Relaxed structures from a DFT study of these cases:
- Si on Ga's site with added H near the interface of Si3N4 on the polar faces of GaN
- Si on Ga's site near the interface of Si3N4 on the polar faces of GaN

They can include metastable forms and reference structures, such as a clean host or a free molecule. Learned potentials proposed many of the starting structures, and made any amorphous part.

A periodic cell (Ga74H21N146Si51, charge -1), relaxed in HSE06:
292
Lattice="11.4786 0 0 -0.4415 11.4701 0 -0.2932 -0.2245 23.9293" pbc="T T T"
H 7.245 10.29 0.005
N 10.164 1.221 0.434
N 0.031 6.617 0.526
N 9.184 4.393 0.671
N 1.692 0.42 0.842
N 6.997 1.952 0.8
N 3.843 2.703 0.829
N 0.766 3.556 0.823
N 6.135 4.968 0.754
N 2.173 8.844 0.819
N 10.542 9.623 0.772
N 4.309 11.075 0.765
N 3.063 5.762 0.865
N 8.306 7.344 0.914
N 5.266 8.063 0.885
N 7.42 10.39 0.992
Ga 8.74 2.487 1.246
Ga 0.41 1.669 1.347
Ga 1.787 7.015 1.348
Ga 10.136 7.827 1.338
Ga 9.233 10.958 1.304
Ga 6.534 0.258 1.44
Ga 3.382 0.889 1.443
Ga 5.696 3.16 1.402
Ga 10.952 4.861 1.401
Ga 7.848 5.548 1.447
Ga 4.757 6.248 1.414
Ga 0.847 10.169 1.377
Ga 2.587 4.072 1.459
Ga 7 8.603 1.545
Ga 3.922 9.325 1.484
N 0.362 1.727 3.319
N 8.8 2.49 3.258
N 10.97 4.812 3.318
N 1.701 7.074 3.33
N 10.109 7.826 3.296
N 0.823 10.105 3.345
N 9.223 10.922 3.278
N 6.539 0.18 3.389
N 3.486 0.932 3.391
N 5.66 3.245 3.361
N 2.576 3.988 3.399
N 7.877 5.529 3.364
N 4.822 6.303 3.383
N 7.003 8.598 3.445
N 3.918 9.349 3.401
Ga 1.691 0.436 3.97
Ga 10.097 1.221 3.977
Ga 7.017 1.978 3.955
Ga 3.908 2.718 4.023
Ga 0.808 3.494 3.988
Ga 9.215 4.252 3.974
Ga 6.106 5.012 4.021
Ga 3.029 5.793 3.98
Ga -0.04 6.578 3.991
Ga 8.345 7.315 3.997
Ga 2.131 8.843 4.01
Ga 10.536 9.631 3.955
Ga 7.46 10.41 3.999
Ga 5.236 8.071 4.061
Ga 4.353 11.14 4.055
N 1.701 0.441 5.933
N 10.1 1.205 5.929
N 7.013 1.963 5.922
N 0.817 3.495 5.938
N 9.219 4.255 5.922
N 3.028 5.794 5.944
N -0.046 6.548 5.925
N 8.327 7.316 5.927
N 10.535 9.621 5.904
N 7.459 10.391 5.943
N 3.911 2.725 5.968
N 6.119 5.012 5.96
N 5.237 8.082 5.995
N 2.143 8.851 5.952
N 4.356 11.138 5.994
Ga 10.102 7.83 6.524
Ga 6.575 0.183 6.613
Ga 3.459 0.945 6.618
Ga 0.389 1.711 6.605
Ga 8.771 2.468 6.581
Ga 5.682 3.22 6.596
Ga 2.586 4.008 6.593
Ga 10.985 4.767 6.584
Ga 7.889 5.53 6.566
Ga 4.791 6.286 6.604
Ga 1.714 7.072 6.599
Ga 7.016 8.611 6.591
Ga 3.898 9.354 6.625
Ga 0.822 10.133 6.589
Ga 9.222 10.892 6.59
N 10.096 7.809 8.432
N 8.769 2.466 8.522
N 5.679 3.214 8.543
N 2.592 4.011 8.544
N 10.993 4.766 8.536
N 7.884 5.535 8.507
N 4.794 6.28 8.548
N 1.705 7.082 8.549
N 7.021 8.611 8.541
N 0.825 10.131 8.535
N 9.24 10.881 8.528
N 6.579 0.164 8.569
N 3.469 0.944 8.563
N 0.406 1.715 8.558
N 3.893 9.341 8.562
Ga 9.21 4.256 9.137
Ga -0.07 6.578 9.121
Ga 8.355 7.325 9.104
Ga 10.547 9.57 9.145
Ga 10.111 1.193 9.193
Ga 7.011 1.952 9.202
Ga 3.903 2.731 9.212
Ga 0.846 3.494 9.221
Ga 6.128 4.998 9.157
Ga 3.013 5.795 9.2
Ga 5.246 8.078 9.154
Ga 4.347 11.125 9.194
Ga 1.713 0.42 9.258
Ga 2.117 8.872 9.262
Ga 7.503 10.392 9.255
N 10.528 9.325 11.023
N 10.115 1.232 11.102
N 9.197 4.291 11.064
N 6.145 4.986 11.106
N 2.988 5.829 11.144
N -0.159 6.64 11.083
N 8.46 7.343 11.059
N 5.277 8.052 11.087
N 4.33 11.085 11.128
N 1.735 0.438 11.205
N 7.009 1.947 11.164
N 3.904 2.759 11.164
N 0.85 3.556 11.193
N 2.1 8.888 11.215
N 7.551 10.402 11.211
Si 10.084 7.801 11.634
Ga 8.807 2.483 11.728
Ga 10.956 4.819 11.651
Ga 7.883 5.576 11.718
Ga 4.798 6.26 11.702
Ga 7.049 8.625 11.7
Ga 6.559 0.122 11.755
Ga 3.498 0.938 11.833
Ga 0.384 1.709 11.824
Ga 5.677 3.201 11.769
Ga 1.656 7.109 11.804
Ga 3.907 9.284 11.752
Ga 2.606 4.06 11.908
Ga 9.55 10.904 12.041
Ga 0.674 10.193 12.128
H 3.76 1.13 13.433
H 0.325 1.725 13.37
N 9.994 7.739 13.405
N 6.093 0.038 13.58
N 8.922 2.929 13.586
N 10.799 5.168 13.583
N 8.087 5.754 13.634
N 5.009 6.082 13.598
N 6.979 8.242 13.57
N 1.405 7.122 13.73
N 5.545 3.141 13.849
N 2.932 4.271 13.796
N 4.068 8.652 13.752
H -0.019 4.511 14.022
N 1.625 9.793 14.048
H 6.514 3.373 14.091
Si 9.149 4.547 14.084
Si 8.398 7.405 14.09
H 4.269 9.59 14.129
N 8.943 0.083 14.162
Si -0.21 6.813 14.206
Si 5.495 7.588 14.184
Si 4.537 4.635 14.346
H 0.437 2.671 14.461
Si 2.395 8.325 14.504
Si 5.533 1.353 14.583
H 9.271 11.016 14.585
Si 6.909 11.251 14.704
Si 8.777 1.736 14.81
N 0.546 3.4 15.177
Si 2.168 3.902 15.268
Si 0.89 10.588 15.277
N 7.151 1.451 15.359
N 1.489 0.803 15.528
N 10.672 10.627 15.727
N 3.356 2.725 15.845
N 9.21 4.334 15.754
N 8.501 7.905 15.79
N 4.609 0.442 15.921
N 5.708 7.628 15.902
N 6.531 10.17 15.939
N 10.077 1.855 15.986
N -0.405 6.806 15.966
N 4.686 4.815 16.083
Si 10.615 3.465 16.189
N 2.814 8.008 16.194
Si -0.126 0.795 16.298
Si 2.991 1.165 16.291
H 9.053 5.129 16.356
N 1.942 5.253 16.397
Si 7.042 8.597 16.406
Si 9.806 7.605 16.871
Si 4.392 7.91 16.906
N 1.306 10.041 16.938
Si 5.232 10.854 16.926
H 6.368 2.024 17.039
Si 4.516 3.325 16.982
Si 0.484 5.764 17.128
Si 3.438 5.387 17.197
Si -0.341 10.201 17.334
N 4.247 9.549 17.549
N 11.065 4.236 17.618
Si 2.516 9.142 17.605
N 5.665 2.337 17.721
H 6.805 6.042 17.827
N 2.57 1.358 17.938
N 10.31 8.909 17.944
N -0.139 0.314 18.034
N 9.391 6.446 18.059
N 4.078 6.677 18.103
N 7.105 8.754 18.132
N 6.837 0.108 18.173
N 3.485 3.998 18.202
H 2.005 0.626 18.339
N 0.599 6.752 18.567
H 8.76 2.145 18.659
Si 7.929 5.991 18.775
Si 2.661 2.729 18.941
Si 7.367 10.351 18.862
Si 5.906 1.268 19.14
N 9.651 2.212 19.141
Si 10.066 3.892 19.051
N 8.356 4.429 19.327
Si 10.562 6.518 19.347
N 2.113 8.828 19.343
Si 10.362 0.681 19.429
N 8.971 10.667 19.503
Si 10.102 9.291 19.638
Si 6.502 8.115 19.697
Si 4.275 6.266 19.816
N 4.974 -0.069 19.948
Si 1.596 7.255 19.929
N 1.284 3.025 19.966
N 3.793 2.296 20.136
N 10.926 4.991 20.071
N 5.424 4.895 20.176
N 7.495 6.849 20.232
N 2.556 5.851 20.262
N 9.891 7.764 20.309
N 4.898 7.915 20.262
N 6.635 9.742 20.298
N 6.393 2.476 20.352
Si 7.106 4.044 20.423
N 2.137 0.306 20.509
Si 1.119 4.654 20.604
N -0.028 9.877 20.59
Si 1.719 10.05 20.574
Si 3.77 0.728 20.794
Si 4.894 3.355 20.753
Si 4.782 9.732 20.787
Si 1.131 1.592 21.05
N 10.991 0.922 21.144
H -0.382 10.693 21.102
N 0.69 7.351 21.543
Si 8.686 7.358 21.454
H 0.148 8.213 21.493
N 3.144 9.875 21.664
Si 7.262 10.081 21.896
N 8.371 0.266 22.147
N 7.364 4.291 22.163
N 0.769 4.82 22.313
N 8.195 8.729 22.306
N 4.522 3.621 22.412
N 9.538 6.015 22.353
N 5.535 10.139 22.385
H 7.57 0.803 22.494
N 4.076 0.926 22.469
Si 9.808 1.245 22.501
N 1.679 2.294 22.531
N 10.123 3.022 22.516
H 5.495 6.105 22.559
Si -0.175 6.223 22.631
Si 8.969 4.383 22.827
Si 5.79 4.707 22.933
Si 4.057 10.816 22.944
Si 3.43 2.394 23.037
Si 0.381 3.342 23.033
H 1.94 8.623 23.729
H 10.179 9.382 23.683
H 7.963 7.273 23.834
H 5.009 7.887 23.797

A periodic cell (Ga74H22N146Si51, charge +1, net moment 1 μB), relaxed in HSE06:
293
Lattice="11.4786 0 0 -0.4415 11.4701 0 -0.2932 -0.2245 23.9293" pbc="T T T"
H 7.263 10.275 0.013
N 10.164 1.22 0.436
N 0.03 6.618 0.532
N 9.185 4.393 0.675
N 6.999 1.952 0.81
N 3.843 2.702 0.832
N 0.765 3.555 0.828
N 6.135 4.968 0.758
N 2.173 8.843 0.828
N 10.544 9.622 0.783
N 4.308 11.075 0.767
N 1.692 0.419 0.853
N 3.062 5.761 0.879
N 8.31 7.342 0.925
N 5.27 8.063 0.895
N 7.424 10.386 1.001
Ga 8.743 2.486 1.246
Ga 0.408 1.668 1.349
Ga 10.139 7.827 1.344
Ga 9.236 10.958 1.31
Ga 6.536 0.254 1.438
Ga 3.382 0.888 1.445
Ga 5.696 3.159 1.403
Ga 10.952 4.861 1.406
Ga 4.758 6.247 1.415
Ga 1.786 7.015 1.354
Ga 0.848 10.168 1.383
Ga 2.586 4.068 1.462
Ga 7.849 5.546 1.452
Ga 3.924 9.324 1.485
Ga 7.004 8.6 1.555
N 0.362 1.725 3.329
N 8.806 2.488 3.266
N 10.973 4.811 3.329
N 1.701 7.071 3.343
N 10.114 7.825 3.309
N 9.228 10.92 3.291
N 6.543 0.175 3.395
N 3.487 0.93 3.397
N 5.662 3.243 3.366
N 2.577 3.982 3.406
N 7.882 5.528 3.374
N 4.826 6.298 3.388
N 3.921 9.345 3.407
N 0.826 10.103 3.358
N 7.011 8.594 3.459
Ga 7.021 1.976 3.946
Ga 1.693 0.435 3.968
Ga 10.1 1.218 3.981
Ga 3.911 2.714 4.02
Ga 0.809 3.49 3.988
Ga 9.219 4.248 3.975
Ga 6.112 5.009 4.017
Ga 3.033 5.787 3.971
Ga -0.04 6.577 3.998
Ga 8.355 7.313 4.003
Ga 2.134 8.84 4.009
Ga 10.54 9.629 3.96
Ga 7.465 10.408 3.999
Ga 4.355 11.139 4.047
Ga 5.24 8.066 4.053
N 1.703 0.437 5.946
N 10.104 1.198 5.948
N 7.019 1.964 5.924
N 0.819 3.486 5.949
N 9.226 4.251 5.936
N 3.034 5.783 5.945
N -0.047 6.548 5.948
N 8.347 7.315 5.948
N 10.542 9.621 5.923
N 3.915 2.719 5.974
N 6.129 5.009 5.965
N 5.245 8.074 5.994
N 2.149 8.845 5.962
N 7.467 10.389 5.956
N 4.358 11.137 5.994
Ga 10.115 7.841 6.546
Ga 6.574 0.186 6.591
Ga 3.46 0.941 6.609
Ga 0.391 1.704 6.607
Ga 8.774 2.463 6.576
Ga 5.686 3.217 6.584
Ga 2.589 3.998 6.584
Ga 10.991 4.76 6.58
Ga 7.896 5.527 6.56
Ga 4.796 6.277 6.588
Ga 1.724 7.06 6.581
Ga 7.021 8.604 6.572
Ga 3.911 9.35 6.601
Ga 0.829 10.128 6.586
Ga 9.23 10.886 6.595
N 8.774 2.461 8.533
N 5.683 3.213 8.543
N 2.592 3.993 8.547
N 7.898 5.541 8.518
N 4.801 6.267 8.543
N 1.72 7.059 8.543
N 10.123 7.842 8.49
N 7.028 8.601 8.535
N 3.916 9.333 8.548
N 6.571 0.17 8.556
N 3.463 0.937 8.571
N 0.402 1.698 8.583
N 11.004 4.761 8.551
N 0.845 10.118 8.556
N 9.245 10.867 8.561
Ga 9.217 4.253 9.121
Ga 6.136 4.993 9.144
Ga -0.05 6.568 9.102
Ga 8.366 7.33 9.083
Ga 5.256 8.059 9.126
Ga 10.104 1.189 9.194
Ga 7.009 1.952 9.188
Ga 3.91 2.722 9.202
Ga 0.852 3.478 9.221
Ga 3.028 5.77 9.181
Ga 2.157 8.838 9.2
Ga 10.578 9.603 9.189
Ga 7.473 10.387 9.198
Ga 4.345 11.121 9.172
Ga 1.718 0.411 9.254
N 10.08 1.197 11.128
N 9.209 4.296 11.058
N 6.165 4.984 11.104
N 3.004 5.785 11.133
N -0.143 6.653 11.096
N 8.514 7.387 11.067
N 5.301 8.021 11.068
N 4.305 11.075 11.115
N 1.709 0.375 11.24
N 7.003 1.949 11.16
N 3.901 2.735 11.161
N 0.841 3.513 11.219
N 2.188 8.803 11.165
N 10.634 9.426 11.176
N 7.465 10.394 11.165
Ga 10.964 4.807 11.636
Si 10.131 7.831 11.589
Ga 6.504 0.147 11.745
Ga 8.788 2.501 11.723
Ga 7.902 5.584 11.688
Ga 4.809 6.239 11.696
Ga 7.041 8.607 11.686
Ga 3.971 9.264 11.725
Ga 3.49 0.931 11.846
Ga 0.355 1.672 11.84
Ga 5.673 3.2 11.767
Ga 1.699 7.046 11.791
Ga 2.612 4.026 11.913
Ga 0.939 10.057 11.976
Ga 9.225 10.923 11.961
H 3.699 1.109 13.439
H 0.26 1.566 13.388
N 10.028 7.824 13.47
N 6.075 0.059 13.576
N 8.918 2.958 13.575
N 10.806 5.194 13.572
N 8.145 5.797 13.6
N 5.009 6.094 13.595
N 6.962 8.257 13.563
N 1.426 7.12 13.717
N 4.058 8.685 13.731
H 10.226 8.796 13.745
N 5.535 3.15 13.844
N 2.927 4.284 13.79
H -0.019 4.515 14.019
N 1.524 9.782 13.955
N 8.928 0.112 14.114
H 6.504 3.375 14.088
Si 9.16 4.562 14.086
Si 8.325 7.402 14.137
H 4.275 9.622 14.107
Si 5.471 7.603 14.186
Si 4.529 4.645 14.349
Si -0.131 6.748 14.268
H 0.434 2.654 14.456
Si 2.396 8.346 14.481
Si 5.524 1.371 14.597
H 9.252 11.061 14.563
Si 6.894 11.273 14.698
Si 8.766 1.766 14.801
N 0.534 3.412 15.137
Si 0.884 10.602 15.248
N 7.15 1.469 15.35
Si 2.165 3.903 15.261
N 1.487 0.807 15.508
N 9.214 4.346 15.747
N 10.662 10.625 15.678
N 3.352 2.729 15.833
N 8.496 7.919 15.793
N 4.601 0.448 15.914
N 5.702 7.647 15.893
N 6.532 10.188 15.93
N 10.076 1.859 15.959
N -0.401 6.799 15.978
N 4.679 4.823 16.078
Si 10.616 3.465 16.184
N 2.809 8.035 16.156
Si -0.135 0.794 16.285
Si 2.985 1.174 16.29
H 9.048 5.12 16.376
N 1.932 5.26 16.381
Si 7.028 8.619 16.42
Si 9.799 7.597 16.889
Si 4.38 7.921 16.898
N 1.292 10.024 16.882
Si 5.229 10.868 16.934
Si 4.509 3.333 16.983
H 6.373 2.044 17.053
Si 3.427 5.392 17.193
Si 0.487 5.747 17.156
Si -0.355 10.193 17.303
N 4.234 9.559 17.532
N 11.068 4.227 17.613
Si 2.505 9.153 17.599
N 5.652 2.343 17.719
H 6.803 6.041 17.822
N 2.547 1.368 17.926
N 10.301 8.91 17.928
N -0.152 0.303 18.001
N 9.387 6.433 18.056
N 4.053 6.692 18.088
N 7.096 8.765 18.132
N 6.826 0.117 18.17
N 3.468 4.003 18.19
H 2.001 0.631 18.343
N 0.591 6.755 18.566
H 8.739 2.144 18.685
Si 7.92 5.986 18.782
Si 2.657 2.731 18.943
Si 7.358 10.363 18.867
Si 5.886 1.276 19.149
N 9.655 2.207 19.117
Si 10.06 3.887 19.057
N 8.354 4.426 19.328
N 2.095 8.841 19.324
Si 10.361 0.679 19.423
Si 10.556 6.514 19.357
N 8.969 10.67 19.487
Si 10.096 9.295 19.634
Si 6.498 8.119 19.703
Si 4.27 6.271 19.814
N 4.966 -0.073 19.941
Si 1.591 7.263 19.931
N 1.288 3.03 19.969
N 3.811 2.288 20.11
N 10.927 4.986 20.067
N 5.417 4.897 20.163
N 7.492 6.852 20.229
N 4.89 7.919 20.25
N 2.553 5.859 20.255
N 9.881 7.767 20.298
N 6.632 9.746 20.299
N 6.394 2.477 20.354
Si 7.106 4.043 20.429
N 2.131 0.314 20.497
Si 1.12 4.657 20.612
N -0.035 9.884 20.577
Si 1.712 10.059 20.57
Si 3.765 0.725 20.793
Si 4.891 3.358 20.751
Si 4.775 9.734 20.788
N 10.987 0.925 21.134
Si 1.126 1.595 21.053
H -0.392 10.696 21.095
N 0.682 7.355 21.535
Si 8.683 7.362 21.459
H 0.138 8.215 21.488
N 3.134 9.878 21.656
Si 7.255 10.085 21.901
N 8.366 0.269 22.143
N 7.361 4.296 22.164
N 0.767 4.823 22.316
N 8.191 8.733 22.304
N 4.516 3.623 22.408
N 9.538 6.019 22.351
N 5.526 10.138 22.383
H 7.564 0.812 22.48
N 4.07 0.927 22.466
Si 9.803 1.246 22.502
N 1.675 2.295 22.533
N 10.121 3.022 22.516
H 5.488 6.105 22.559
Si -0.176 6.226 22.637
Si 8.967 4.385 22.83
Si 5.785 4.708 22.937
Si 4.051 10.817 22.946
Si 3.427 2.395 23.041
Si 0.378 3.344 23.037
H 1.937 8.622 23.738
H 10.183 9.382 23.694
H 7.966 7.269 23.845
H 5.016 7.887 23.807
